First-principles data

gaseous SbH(tBu)2, name: bis(tert-butyl)hydridoantimony | ωB97M-V without VV10//ωB97X-D3(BJ) (remark: not checked against measurements) | isotropic static electronic polarizability 21.9 Å^3
gaseous Zr(OMe)3(OSiMe3), name: trimethoxo(trimethylsiloxo)zirconium | ωB97M-V without VV10//ωB97X-D3(BJ) (remark: not checked against measurements) | isotropic static electronic polarizability 23.9 Å^3
gaseous SbMe2(NEtMe), name: (ethylmethylamido)dimethylantimony | ωB97M-V without VV10//ωB97X-D3(BJ) (remark: not checked against measurements) | isotropic static electronic polarizability 17.3 Å^3
gaseous Sc(allyl)3, name: tris(allyl)scandium | ωB97M-V without VV10//ωB97X-D3(BJ) (remark: not checked against measurements) | isotropic static electronic polarizability 21.7 Å^3